Ca/Si co-substituted Al0.67Sc0.33N in the layered hexagonal phase, kept flat, with cation-site fractions of 8.33% and 8.33%, respectively (cell and ions relaxed to zero stress, single Al24Sc16Si4Ca4N48 SQS cell) was studied in DFT (LDA) (remark: not checked against measurements), where its ΔE vs. wurtzite (B4) equals 67.7 meV per formula unit.

Within r2SCAN+rVV10, the band of the Hf-O stretch of OH bonded to two Hf (mixed with the Hf-F stretch of F bonded to Hf and W; the higher in wavenumber of 2 such; one mode per cell) at the reacting site after the step O-H* + WF6 → O-WF5* + HF on hydroxylated m-HfO2(-111) surface (OH coverage: 2.3 nm⁻² terminal, 2.3 nm⁻² bridging) (cell area 1.3 nm²) (remark: other bonds also changed, which the equation doesn't show; the product may have lower forms) is found to have a mean length of the bonds involved in the stretch of 2.093 Å and a Cartesian harmonic force constant k coupling the two atoms along their bond of 7.9 eV/Å².

Within optB88-vdW//rev-vdW-DF2, the fragmentation of surface-bound Rh(acac)(CO) into Rh(CO) and acac adsorbates on rhodium (100) (acac: acetylacetonate) (remark: the same calculation in rev-vdW-DF2 missed its lab check) is found to have an energy barrier for the surface reaction from the adsorbed initial state of 0.84 eV.

dissociation of surface-bound cyclo[CH(SiH2)CHCHCHCH] into cyclo[CH(SiH)CHCHCHCH]* and H* on Mo5Si3(110) terminated by Si was studied in optB88-vdW//rev-vdW-DF2 (remark: not checked against measurements), where its reaction energy for separately adsorbed reactants and products equals -0.03 eV.

A vacant Zn site adjacent to a S substitutional on O in zinc(II) oxide (ZnO) (charge -1, spin 1/2, about Cs symmetry, nucleus: Zn with 4 O at 1.90 to 2.03 Å, 4.14 Å from the atom with the most spin, mean of 2 alike) was studied in r2SCAN on HSE06 geometries (remark: this charge is never the stable one), where its ⁶⁷Zn quadrupolar coupling constant C_Q equals -14.2 MHz and its ∫(ρ↑ − ρ↓) dV over the atom's Voronoi cell equals 0.004 electrons.

Within rev-vdW-DF2, the band of the antisymmetric C-H stretch of CH3 bonded to Si (6 modes per cell) at the reacting site after the step O-H* + SiMe3(NMe2) → O-SiMe3* + HNMe2 on GaAs(110), with one OH on each top Ga and one H on each top As (1.4 nm² cell) (remark: the product may have lower forms) is found to have an intensity-weighted mean harmonic frequency of 3000 1/cm.

One He atom in amorphous In2O3 was studied in transition-state theory on r2SCAN+rVV10 (remark: not checked against measurements; a learned potential made the glass; uncertain by an order of magnitude or more; a real film may be far more permeable; in some cells a lower path may be missing), where its log₁₀[P/(mol m⁻¹ s⁻¹ Pa⁻¹)] for the dilute gas at 25 °C, 5-cell median equals -44.9, its log₁₀[P/(mol m⁻¹ s⁻¹ Pa⁻¹)] for the dilute gas at 200 °C, 5-cell median equals -33.3 and its log₁₀[P/(mol m⁻¹ s⁻¹ Pa⁻¹)] for the dilute gas at 400 °C, 5-cell median equals -27.5.

A vacant N site adjacent to a Mn substitutional on Ga in gallium(III) nitride (GaN) (ground-state configuration in each charge state) was studied in DFT-HSE06 (remark: a charge isn't stable at this strain; not checked against measurements), where its formation energy change ΔE_form at the VBM for defect charge -1 and a +1.5% hydrostatic change in cell volume equals 16 meV and its formation energy at +2% (001) biaxial strain relative to the unstrained crystal, charge state -1, Fermi level at the valence band maximum equals -97 meV.

A vacant O site adjacent to an Y substitutional on Zr in monoclinic zirconium dioxide (ground-state configuration in each charge state) was studied in DD-r2SCAN (remark: the supercell may bias an open shell's anisotropy; not checked against measurements), where its slope of the defect formation energy versus biaxial strain in the (001) plane (tensile positive) for charge state 0 equals -47 meV/% and its strain coefficient of the formation energy for uniaxial stress along [100], tension positive, charge state q = 0 equals -34 meV/%.

α-Ga2O3 (R-3c) with Si at 3.12% of the Ga positions and a dopant density of 1.3 × 10²¹ /cm³ (host at its undoped r2SCAN lattice constants, with an ordered array of neutral impurities) was studied in DFT-r2SCAN (remark: the same calculation in HSE06 missed its lab check), where its Δm*_opt/m*_opt due to SOC (rigid-band undoped host, same electron count) equals 0.0 %.

Within ωB97M-V//ωB97X-D3(BJ), the vapor-phase ligand metathesis of MoHCl3 with AlH3 giving MoH2Cl2 and AlH2Cl (remark: not checked against measurements) is found to have a ΔH_rxn at 298 K of -26.6 kJ/mol, a free enthalpy of reaction Δ_rG at 100 °C and 1 bar of -34.4 kJ/mol, a free enthalpy of reaction Δ_rG at 200 °C and 1 bar of -36.9 kJ/mol, a free enthalpy of reaction Δ_rG at 300 °C and 1 bar of -39.5 kJ/mol and a free enthalpy of reaction Δ_rG at 400 °C and 1 bar of -42.2 kJ/mol.

An O atom (bonded to 3 Ga; 3.46 Å from the defect) at an O vacancy holding one H (charge -1; as H on metal; the missing O was bonded to 1 In and 2 Ga; nearest metals Ga at 2.0 Å, Ga at 2.2 Å, In at 2.3 Å, In at 2.8 Å and In at 3.5 Å) in non-crystalline In-Ga oxide of metal composition In:Ga = 1:1 was studied in DFT-r2SCAN (remark: such values missed their lab check; a learned potential made the glass; metals trap two of the electrons, and in HSE06 such forms are almost never as stable as charge +1; includes a lasting rearrangement of the glass), where its oxygen-17 quadrupolar coupling C_Q equals 4.22 MHz and its asymmetry η_Q of the quadrupole coupling tensor equals 0.53.

Migration of the N interstitial in niobium monocarbide (NbC) (Fm-3m, #225) (at the highest-energy saddle point for 3D diffusion, N coordinated by 4 C and 4 Nb) was studied in DFT-r2SCAN, where its N Bader charge equals -1.24 e and its nitrogen atomic volume V from Bader partitioning equals 7.6 Å3.

substitutional Rh on the Ta site 3.3 Å below the N-terminated ε-TaN(10-11) surface was studied in rev-vdW-DF2 (remark: this method missed its lab check on pure metals), where its reaction energy ΔE for host + Rh(s) → Rh-substituted host + Ta(s) equals 3.11 eV.

A Ga atom (bonded to 4 O; to 5 O without the defect; 2.07 Å from the defect) at an O vacancy (charge +2; the missing O was bonded to 1 In and 2 Ga; nearest metals Ga at 2.1 Å, In at 2.1 Å, Ga at 2.6 Å, Ga at 3.0 Å and In at 3.5 Å) in amorphous InGaZnO_x (In/Ga/Zn molar ratio 1/4/1) was studied in DFT-r2SCAN (remark: not checked against measurements; a learned potential made the glass; without the cell's charged background, about 0.2 eV higher per unit of positive charge; with the core hole its sign may differ), where its initial-state Ga 1s core-level binding energy shift relative to the Ga average in the defect-free film equals -0.23 eV and its Ga 1s binding energy shift in the initial-state approximation, relative to the same atom without the defect equals 0.28 eV.

Within DFT-r2SCAN, an O atom (bonded to 3 Ga; 2.99 Å from the defect) at an O vacancy holding one H (charge +1; as H on metal; the missing O was bonded to 3 Ga; nearest metals Ga at 1.9 Å, Ga at 2.3 Å, Ga at 2.7 Å, Ga at 2.9 Å and Ga at 2.9 Å) in non-crystalline In-Ga oxide of metal composition In:Ga = 1:2 (remark: not checked against measurements; a learned potential made the glass; without the cell's charged background, about 0.2 eV higher per unit of positive charge; with the core hole its sign may differ) is found to have an initial-state O 1s core-level binding energy shift relative to the O average in the defect-free film of 0.32 eV and an O 1s binding energy shift in the initial-state approximation, relative to the same atom without the defect of 0.13 eV.

Within DFT-r2SCAN, an In atom (with a share of the trapped electrons; neighbours O at 2.21, 2.24, 2.36 and 2.37 Å; nearest metal In at 3.07 Å; 2.1 Å from the defect) at an O vacancy holding one H (charge -1; as H on metal; the missing O was bonded to 3 In and 1 Zn; nearest metals In at 2.1 Å, Zn at 2.3 Å, In at 2.4 Å, In at 2.4 Å and In at 3.1 Å) in amorphous InGaZnO_x (In/Ga/Zn molar ratio 1/3/6) (remark: not checked against measurements; a learned potential made the glass; it may ionize in a larger cell; metals trap two of the electrons, and in HSE06 such forms are almost never as stable as charge +1; without the cell's charged background, about 0.2 eV higher per unit of positive charge; with the core hole its sign may differ) is found to have an initial-state In 1s core-level binding energy shift relative to the In average in the defect-free film of 0.08 eV and an In 1s binding energy shift in the initial-state approximation, relative to the same atom without the defect of -0.20 eV.

Within r2SCAN+rVV10, asymmetric-dimer Si0.5Ge0.5(100)-p(2×2) dosed from the pristine state to 6.5 adsorbed O per nm² (1.23 nm² surface cell) (remark: a rebuilt layer, which a real surface needn't reach; from a provisional projection; one random arrangement of the alloy) is found to have an average ICOHP(O–Si) (added O bound to 2 Si, one or more of which sit over 0.6 Å above it) of -8.46 eV and an average O-Si bond order (ICOBI) for added O bonded to 2 Si (at least one of them more than 0.6 Å above the O) of 0.74.

Within harmonic transition-state theory on rev-vdW-DF2, the reaction Ni(iPr-amd)2* → Ni(iPr-amd)* + iPr-amd* on Ni/Si-terminated NiSi(111) precovered with 2.6 Si per nm² (1.54 nm² cell, iPr-amd: N,N'-diisopropylacetamidinate) (remark: this method missed its lab check on clean surfaces' barriers; the path may rise further; only an estimate, as no saddle converged; may be too fast, as any rise to the separated fragments isn't counted) is found to have a log10 of the reactive sticking probability at 300 °C of 0.0.

Within DFT-r2SCAN, a Ga atom (bonded to 5 O; 3.81 Å from the defect) at interstitial H (charge -1; as a hydroxyl; nearest metals Ga at 2.5 Å, Zn at 2.5 Å, Ga at 2.5 Å, Ga at 2.7 Å and Ga at 2.8 Å) in non-crystalline Ga-Zn oxide of metal composition Ga:Zn = 2:1 (remark: such values missed their lab check; a learned potential made the glass; metals trap two of the electrons; the sign means little, as η is near 1) is found to have a ⁷¹Ga QCC (C_Q) of 17.9 MHz and an asymmetry η_Q of the quadrupole coupling tensor of 0.99.

InSb:Ge (F-43m, N_Ge = 4.5×10²⁰ cm⁻³, 3.12% of Sb sites) (without spin-orbit coupling, r2SCAN+rVV10 cell size and shape kept as before doping, periodically spaced neutral dopants) was studied in TASK on r2SCAN geometries (remark: not checked against measurements), where its zone-folding-corrected Fermi velocity ratio v_F(doped)/v_F(undoped band) equals 1, its fraction of spectral weight remaining in the unfolded band at the Fermi surface (FS) equals 98 %, its Ge character of the band at the Fermi surface equals 2.9 % and its contribution of the replaced host atom to the band at the Fermi surface before doping equals 2.5 %.

Interstitial H adjacent to a La substitutional on Hf in hafnon (hafnium orthosilicate) (+2 charge state, S = 1, near-C1 symmetry) was studied in PBEsol on HSE06 geometries (remark: the defect's images may have set the spin's place), where its integrated spin density summed over all H sites equals 0.00 electrons, its integrated spin density summed over all Hf sites equals -0.03 electrons, its integrated spin density summed over all La sites equals 0.01 electrons, its integrated spin density summed over all O sites equals 2.03 electrons and its integrated spin density summed over all Si sites equals -0.01 electrons.

Within HSE06 on r2SCAN geometries, a Ga atom (bonded to 4 O; 3.85 Å from the defect) at an O vacancy (charge 0; the missing O was bonded to 2 In and 1 Zn; nearest metals In at 1.7 Å, In at 2.2 Å, Zn at 2.4 Å, In at 3.0 Å and In at 3.1 Å) in amorphous In-Ga-Zn oxide (In:Ga:Zn = 2:1:3) (remark: such values missed their lab check; a learned potential made the glass) is found to have a ⁷¹Ga QCC (C_Q) of 12.1 MHz.

Within DFT-r2SCAN, a Ti substitutional on Ce in fluorite cerium dioxide (remark: this charge state isn't settled) is found to have a shortest Ti–O separation, defect charge +4 of 1.90 Å and a titanium displacement from the lattice site in the +4 charge state of 0.72 Å.

A Mg substitutional on Bi in BiSbTe3 (P2/m, #10) (ordered structure, atoms exchanged with the bulk elements) was studied in r2SCAN+rVV10 with HSE06 band edges (remark: an unsure finite-size correction; not checked against measurements), where its E_form (E_F at midgap) equals -1.39 eV and its stable charge state q at midgap E_F equals -1 e.

the gas-phase insertion TiCl4 + GeH2 → Ti(GeH2Cl)Cl3 was studied in ωB97X-D3(BJ) (remark: the bond is only partly broken in the product), where its separation in the product of the titanium and chlorine atoms whose bond was cleaved equals 2.55 Å, its Ti–Cl Mayer bond order in the product (broken bond) equals 0.50, its r_Ti–Ge (new bond, product geometry) equals 2.50 Å, its Mayer bond order of the product's new titanium–germanium bond equals 0.90, its r_Ge–Cl (new bond, product geometry) equals 2.25 Å and its Mayer bond order of the product's new germanium–chlorine bond equals 0.72.

A surface Mo atom (bonded to 10 Mo, and to Mg of the adsorbate; 0.1 Å below the adsorbate-free surface's top heavy atom) beside intact adsorbed MgCp2 on pristine molybdenum (110) substrate (at a coverage of 0.89/nm²) was studied in r2SCAN+rVV10 (remark: partly dissociated, with a bond stretched by over 18%), where its minimum bond distance r_min(Mo–Mo) equals 2.58 Å, its d_max(Mo–Mo) equals 3.25 Å and its Mo(surface)-Mg(adsorbate) bond distance equals 2.67 Å.

the reaction CH3CH(CH3)OH* → CH3CH(CH3)O* + H* on Ir(111) precovered with 1.9 hfac per nm² (1.61 nm² cell, hfac: hexafluoroacetylacetonate) was studied in RPBE//rev-vdW-DF2 (remark: the reactant is unbound in this method, so this means little), where its energy barrier for the surface reaction from the adsorbed initial state equals 0.58 eV.

The etch step ClF3(g) → ClF2 (on 1 As and 1 In) + F (on 1 In) (ClF3 breaking its Cl-F bond) on InAs(110) (clean surface) (1.57 nm² surface cell) was studied in r2SCAN+rVV10 (remark: charges from the smooth valence density), where its total QTAIM charge of the gas-derived atoms with the reaction products adsorbed equals -1.42 e.

A C atom (in a molecule with no bond to the surface; bonded to 3 H and N; one of 4 alike) of intact adsorbed Hf(NEtMe)4 on a-SiO2 (4.1 Si-CH3/nm²) (at a coverage of 0.69/nm²) was studied in HSE06 ΔSCF on r2SCAN+rVV10 geometries (remark: not checked against measurements; one small patch, and a learned potential made the glass), where its core-level shift of C 1s, referenced to C bonded to 3 H and N in isolated Hf(NEtMe)4, mean of 4 such atoms equals -0.70 eV.

A Ti atom (bonded to 5 N at 2.05 to 2.13 Å; 2.2 Å from the defect's centre; 4.2 Å into the electrode from the electrode's outer plane against the amorphous HfO2) at an N vacancy (4.2 Å into the electrode from the electrode's outer plane against the amorphous HfO2) in a stack of a-HfO2/a-SiO2 between TiN(001) electrodes with 1.7 extra O atoms per nm² was studied in DFT-r2SCAN (remark: one small model of the interface; the stack has a lower, rebuilt form), where its ground-state net Bader charge on the titanium atom equals 1.57 e.

Within DFT-HSE06, As_C at a C dangling-bond site backed by three Si atoms near the SiO2/4H-SiC{0001} interface (1.0 Å from the SiO2/4H-SiC(000-1) C-face interface (interface 2), on the 4H-SiC side) (remark: one site in one model) is found to have a net spin polarization N↑ − N↓ in charge state 0 of 0.00 μ_B, an As–Si bond length, the shortest bond of the As atom, in charge state 0 of 2.259 Å and an IAO charge on the arsenic atom (q = 0) of -0.24 e.